GW (G0W0 from PBE) run on ScInN2 (P4/mmm), +1.2% uniaxial strain along [110] finished: calculated lowest direct bandgap = 1.072 eV